MgLa2HfO6 (#148) / PET-OMAD-S (machine-learned potential) / volume: 13 Å³ per atom
ZrV4W (#216), lattice parameters set to TiV4W values / DFT-PBEsol / density of states within about 0.2 eV of the Fermi level: 1.329 states/eV per atom / Drude plasma energy (mean over directions): 3.210 eV / resistivity times mean free path, ρλ (mean over directions): 8.684 10⁻¹⁶ Ω m²
Y4Ti4Sn3Ge (#107) / PET-OMat-S (machine-learned potential) / lowest optical phonon at the zone centre (negative if imaginary): 76.24 cm⁻¹
In2Al5As4Bi3 (#160), +1.6% uniaxial deformation along [1-100] / DFT (r2SCAN) / mean transverse strain: -0.398 %
CdHg3STe3 (#38) / DFT-PBEsol / calculated band gap: 0.0 eV
Ba4Cu (#221) / vdW-DF-C09 / volume: 46 Å³ per atom
LiNbO3-type ZnTiO3 (R3c), -4.5% uniaxial strain along [0001] / DFT (r2SCAN) / calculated band gap: 3.3 eV [experiment: unstrained ZnTiO3 (R-3): band gap = 3.1 eV]
BaSbBiO6 (P312) / PET-MAD-S 1.6+D3(BJ) (machine-learned potential) (remark: without LO-TO splitting) / top optical phonon: 632 cm⁻¹
AgYSSe (R3m) / hybrid DFT (HSE06) / energy of formation: -1.5 eV per atom
RbH2SeI (Pmma) / HSE06+BSE / binding energy of the lowest direct exciton: 1.139 eV / refractive index at 589 nm with excitons: 1.973
NbGa3 (I4/mmm), +1.6% uniaxial strain along [001], other dimensions held / PET-OMat-S (machine-learned potential) (remark: without LO-TO splitting) / top optical phonon: 233 cm⁻¹
ScZrSi2As2 (#99) / DFT-PBEsol (remark: without LO-TO splitting) / top optical phonon: 308 cm⁻¹
Zr4AlSiN2 (#187) / hybrid DFT (HSE06) / density of states within about 0.2 eV of the Fermi level: 0.322 states/eV per atom
BeMgZn2S4 (#111) / MS1 / volume: 19 Å³ per atom
ZnV2N4 (#227) / DFT (LDA) / volume: 10 Å³ per atom
NbAuAl (I4mm) / DFT-PBEsol / elastic constant C13: 148.3 GPa / elastic constant C33: 197.4 GPa / elastic constant C44: 111.6 GPa / Drude plasma energy (mean over directions): 4.069 eV / Drude plasma energy (in the basal plane): 4.525 eV / Drude plasma energy (along c): 2.955 eV